First-principles data

crystal & space group & theory & average volume per atom [Å^3/atom] \\
\hline
GaAl2Ag3Au3Y3 & Imm2 & PBEsol & 19.1 \\
In3TlH4S4 & P1 & MACE-MPA-0+D3(BJ) (machine-learned potential) & 24.6 \\